First-principles data

[optB88-vdW] PbHg₂ZnS₄ (Pmm2): CBM effective mass = 0.24 m0
[PBEsol] CsK₂F₃ (P3̄m1): CBM effective mass = 0.46 m0